First-principles data

According to r²SCAN, YSc2GaN4 (R3m) (remark: without LO-TO splitting) has a highest optical phonon frequency at Γ of 649 cm^-1.
According to PBE, Sc2InGaS6 (Cm) (-2% biaxial strain in the (001) plane) has a calculated band gap E_g of 1.34 eV.
At the PBE+D3(BJ) level, CsCl-type AgLi shows a density of states within about 0.2 eV of the Fermi energy of 0.288 states/eV per atom, an average v_F of 8.900 10⁵ m/s, a Hill-averaged shear modulus G_H of 20.23 GPa, a modulus of elasticity (Hill average) of 53.94 GPa, a C11 of 64.14 GPa and a C12 of 48.90 GPa.
According to PBE+D3(BJ), rock-salt sodium fluoride has an average high-frequency dielectric constant of 1.871, a static refractive index n(0) averaged over directions of 1.368 and a linear birefringence (e-ray index minus o-ray index) of 0.000. Measurements on NaF (Fm-3m) find an electronic permittivity of 1.7 (from n squared) and a refractive index of 1.327 (298 K).